the Cu$_{2}$In(001) surface (Cmcm, No. 63) (8.5 Å slab) was studied in HSE06, where its D(E) averaged from about 0.2 eV below to about 0.2 eV above E$_{F}$ equals 0.326 states/eV per atom.
the CaNiPN(100) surface (P4/nmm, No. 129) (5.4 Å slab) was studied in LDA (remark: doubtful: it includes the strain energy of another functional's geometry), where its surface formation energy equals 1.53 J/m^2.
the SrAg$_{2}$GaSi(100) surface (I4mm, No. 107) (8.9 Å slab) was studied in SOGGA, where its E$_{vac}$ − E$_{F}$ equals 3.48 eV.
Within PBEsol, a neutral native Ca interstitial in CaPt$_{6}$B$_{2}$ (P$\bar{3}$1m, No. 162) (27-atom supercell, elemental reference states) is found to have a formation enthalpy of -2.78 eV.
A Sb substitutional on Sn (site 1 of 2) in Si$_{2}$GeSn (R3m, No. 160) (sublattice concentration 1/8) was studied in vdW-DF2 (remark: doubtful: it includes the strain energy of another functional's geometry), where its substitutional energy equals 0.76 eV.
Within r2SCAN, the MgPd$_{2}$As(001) surface (Cmcm, No. 63) (10.8 Å slab) is found to have an average nearest-neighbour interatomic distance of 2.544 angstrom, a slab thickness between the outermost nuclei of 9.750 angstrom and a shortest interatomic distance of 2.445 angstrom.
Within r2SCAN, a neutral Ni antisite on the Al site (8-fold site) in Ru$_{2}$NiCuAl$_{2}$ (P4mm, No. 99) (24-site supercell) is found to have a D(E) averaged from about 0.4 eV below to about 0.4 eV above E$_{F}$ of 0.841 states/eV per atom.
Within PET-MAD-S 1.6+D3(BJ) (machine-learned potential), InAl3As3Sb (Cm) (remark: without LO-TO splitting) is found to have a highest optical phonon frequency at Γ of 367 cm^-1.
Within HSE12s, the (110) surface of Zr4CoAg (P4/mmm) (6.8 Å film) (remark: doubtful: the cells may be in different spin or electronic states, so their differences needn't come from the stated change) is found to have a total magnetic moment per atom of 0.11 μB per atom.
Within r2SCAN+D3(BJ), a neutral missing Ta atom (site 1 of 2) in Ta$_{2}$W$_{2}$SSe$_{7}$ (P3m1, No. 156) (48-site supercell) is found to have an average outward relaxation of the first-neighbor shell around the defect of 0.028 angstrom and a displacement d$_{max}$ of the most displaced host atom of 0.100 angstrom.
the In$_{2}$AlN$_{3}$(11$\bar{2}$0) surface (P$\bar{3}$m1, No. 164) (4.7 Å slab) was studied in LDA, where its E$_{vac}$ − E$_{F}$ equals 4.82 eV.
the Li$_{3}$Ba$_{2}$NbN$_{4}$(001) surface (C2/c, No. 15) (14.3 Å slab) was studied in HSE06, where its average nearest-neighbour interatomic distance equals 2.103 angstrom, its slab thickness between the outermost nuclei equals 13.14 angstrom and its shortest interatomic distance equals 1.851 angstrom.
Fe2CoGa (P4/mmm) was studied in PBEsol+DMFT, where its highest long-lived on-site d-electron moment in the paramagnetic (PM) phase equals 2.030 μB and its largest instantaneous d-electron local moment equals 2.441 μB.
Within PBEsol, CsKSiH$_{6}$ (F$\bar{4}$3m, No. 216) is found to have an elastic stiffness c44 of 9.04 GPa, a ν$_{H}$ of 0.287, an aggregate compressional wave velocity V$_{P}$ of 3.475 km s⁻¹, an isotropic aggregate V$_{S}$ of 1.898 km s⁻¹ and a Θ$_{D}$ (elastic) of 257.2 K.
Within SCAN+rVV10, BaMg$_{6}$Ga$_{4}$ (P$\bar{6}$m2, No. 187) is found to have a D(E) averaged from about 0.4 eV below to about 0.4 eV above E$_{F}$ of 0.315 states/eV per atom.
CuIn$_{3}$ (P2$_{1}$/m, No. 11) was studied in r2SCAN+SOC (remark: doubtful: it includes the strain energy of another functional's geometry), where its formation energy per atom equals 0.02 eV per atom.